| formula | space group | case | functional | result |
|---|---|---|---|---|
| TaCa6O8 | #139 | F_O (6-fold site), substituted fraction x = 1/16 | DFT (r2SCAN) | substitution energy 1.68 eV |
| ordered KAuSe0.25S1.75 | #44 | - | hybrid DFT (HSE06) | mean distance from S to its 2 nearest neighbours 2.356 Å |
| La4Mg5Ca | #123 | - | SevenNet-l3i5 (machine-learned potential) | elastic constant C44 18.74 GPa; Poisson's ratio (Hill average) 0.380 |
| Sc3As2S | #71 | (001)-oriented surface, film thickness 11.3 Å | mBEEF | calculated band gap 0.00 eV |